Computed values

Pb₁₆Ca₇Ba (space group #6) was studied in DFT-PBEsol (remark: doubtful: the cell and its end members may not have kept one structure), where its energy of mixing from BaPb2 and CaPb2 in the Pnma structure equals 9.180 meV/atom.